Calculated properties

With HSE06 on r2SCAN geometries, we obtain for an In atom (bonded to 6 O; 3.80 Å from the defect) at an O vacancy (charge +2; the missing O was bonded to 1 In, 2 Ga and 1 Zn; nearest metals Ga at 2.1 Å, In at 2.2 Å, Ga at 2.3 Å, Zn at 2.4 Å and Ga at 3.6 Å) in amorphous InGaZnO4 cooled from the melt at 270 K/ps (remark: such values missed their lab check, which had only other elements; a learned potential made the glass) a quadrupole coupling C_Q of ¹¹⁵In of -273 MHz.